Computed values

r²SCAN run on HfOsSi (Ima2) finished: G-modulus = 132 GPa, Young modulus = 334 GPa